Computed values

HSE06 run on CuGaMnS2Se (space group P1) (remark: not the ground state) finished: calculated band gap = 1.6 eV
r2SCAN+D3(BJ)-ATM run on Y4Ag2InGa (space group R-3m), (11-20) surface, 10.2 Å film finished: work function = 3.6 eV